According to LDA, C₅H₉Cl₄Hg₂NO₂ (space group P1, No. 1) (remark: doubtful) has a hole effective mass (harmonic mean over directions) of 7.445 m0.

At the PET-OMat-S (machine-learned potential) level, InGaSc₅Sb₇ (space group R3m, No. 160) shows a formation energy of -0.3 eV per atom.

According to r²SCAN, Ge₄Si₇C (space group P3m1, No. 156) ((0001) biaxial strain, ε = -1.5%) has a unit-cell parameter a of 3.733 Å, a lattice parameter c of 18.76 Å, a density ρ of 3.661 g/cc, a mean nearest-neighbour distance of 2.265 Å, a min. C–1NN distance of 2.017 Å and a longest C bond length in the first coordination shell of 2.222 Å.

At the r²SCAN level, GdCoSn₂ (space group Cmmm, No. 65) shows a calculated VBM–CBM gap of 0.0 eV.

At the HSE06 level, FeS (space group P63/mmc) (remark: doubtful: a missing or small moment may come from starting with too little spin, or none) shows a formation energy of -0.1 eV per atom. When FeS (phase not stated) is measured, the formation enthalpy is -0.5187 eV/atom (298 K).

According to SCAN+rVV10, TaNi₂Al₅ (space group I4/mmm, No. 139) (remark: doubtful: it includes the strain energy of another functional's geometry) has a formation energy of -0.5 eV per atom.

According to HSE06, YNi₄Cd (space group F-43m, No. 216) has a calculated VBM–CBM gap of 0.0 eV.

At the HISS level, Fe4IrCoGe2 (space group P-4m2) shows a calculated VBM–CBM gap of 0.0 eV.

At the PBEsol level, UFeS3 (space group Cmcm) (+2.4% uniaxial strain along [001]) shows a unit-cell parameter a of 3.614 Å, a b lattice parameter of 10.17 Å, a lattice parameter c of 8.636 Å, a density ρ of 8.160 g/cc, a mean nearest-neighbour distance of 2.376 Å and a min. Fe–1NN distance of 2.284 Å.

At the HSE06 level, rock-salt TaC (+1.6% uniaxial strain parallel to [110]) shows a calculated VBM–CBM gap of 0.0 eV.

According to r2SCAN-L, HfAgZn6 (space group P4/mmm) has a D(E) averaged from about 0.2 eV below to about 0.2 eV above E_F of 0.308 states/eV per atom.

At the optPBE-vdW level, RhNiCuAl (space group Pmmm, No. 47) shows a D(E) averaged from about 0.2 eV below to about 0.2 eV above E_F of 0.448 states/eV per atom and an average v_F of 3.287 10⁵ m/s.

At the PBEsol+D3(BJ) level, ordered Ga₀.₅Al₀.₅Se (space group P-6m2, No. 187) shows a hole effective mass (harmonic mean over directions) of 0.275 m0.

According to PBEsol, LiBGeO₄ (space group I-4, No. 82) ((110) biaxial strain, ε = +0.5%) has a lattice parameter c of 6.934 Å, a density ρ of 3.625 g/cc, a mean nearest-neighbour distance of 1.592 Å, a min. Li–1NN distance of 1.990 Å, a longest Li bond length in the first coordination shell of 1.998 Å and an out-of-plane strain ε_⊥ for the (110) orientation of -0.342 %. As measured, unstrained LiBGeO4 (I-4) has a = 4.501, c = 6.898 Å.

According to r2SCAN-L, Ni₉In₂GaN₃ (space group P-3m1, No. 164) has a calculated VBM–CBM gap of 0.0 eV.

At the WC level, TiFe₄Al₈ (space group I4/mmm, No. 139) (P = 5 GPa) shows a magnetic moment per atom of 0.3 μB per atom.